First-principles data

compound  symmetry  functional  magnetic moment [μB per atom]
α-Ca3N2  -  r2SCAN meta-GGA  0.00
orthorhombic NaLiSiS3  No. 33  r²SCAN+rVV10  0.00
cubic CoCdH3  No. 221  r2SCAN meta-GGA  0.00
orthorhombic RbK4Cl5  No. 65  r²SCAN+rVV10  0.00
trigonal TiMnCu2Sn2  No. 156  r2SCAN meta-GGA  0.77
Na2BaSi2O6  P21  r2SCAN meta-GGA  0.00
monoclinic TlCr5Te8  No. 12  DFT (PBE)  0.22
PbI2  Cmcm  DFT (PBE)  0.00
monoclinic Ag2HgSnSe4  No. 7  r²SCAN+rVV10  0.00
LaMnZnGe2  I-4m2  r2SCAN meta-GGA  0.73
tetragonal MnPtO4  No. 109  r2SCAN meta-GGA  0.00
orthorhombic CaTe  No. 63  DFT (PBE)  0.00